First-principles data

crystal	symmetry	functional	DOS at E<sub>F</sub> [per eV per atom]
ScMgPt<sub>2</sub>Al<sub>2</sub>	P-3m1, #164	r2SCAN	0.44
Ba2Rh6SnAs	R-3	r2SCAN	0.98
CrFeZn<sub>2</sub>	P4mm, #99	r2SCAN	0.38
La<sub>2</sub>PtSi<sub>2</sub>	C2/m, #12	r2SCAN	0.59
TiVAl2	I4/mmm	r2SCAN	0.45
Ca<sub>3</sub>AgAu<sub>2</sub>	P4/mmm, #123	r2SCAN	0.72
La8GaSb5	I-4	r²SCAN+rVV10	1.06
Fe<sub>6</sub>AlGe	Cmmm, #65	r2SCAN	0.40
La<sub>5</sub>Ag<sub>2</sub>Si<sub>2</sub>	Cmce, #64	r2SCAN	1.00
Np<sub>2</sub>O<sub>4</sub>F	C2/m, #12	r²SCAN+U	0.14
Pd<sub>3</sub>Au<sub>5</sub>	Cmmm, #65	r2SCAN	0.33
MgRh2Ir	Imm2	r2SCAN	0.56
CoNb3Se8	Pmm2	r²SCAN+rVV10	0.44
PrIrGe<sub>2</sub>	Immm, #71	r2SCAN	0.36
RhPtAs	F-43m, #216	r2SCAN	0.76
Sc8Zr4In	C2/m	r2SCAN	1.14